rhombohedral Al<sub>4</sub>C<sub>3</sub> (R-3m, no. 166) | SevenNet-l3i5 (machine-learned potential) | lowest optical phonon frequency at Γ (imaginary shown as negative) 168.2 cm⁻¹
6R-CaSi<sub>2</sub> (R-3m, no. 166), started as R-3m (form 2) | DFT-r2SCAN | formation energy from the elements -0.4 eV per atom [experiment: formation enthalpy -151 kJ/mol (C12, 298 K)]